β-Ga2O3(1 0 0) surface, slab thickness = 6.0 Å
functional: PBE+D3
remark: doubtful: it includes the strain energy of another functional's geometry
γ_surf: 0.75 J/m^2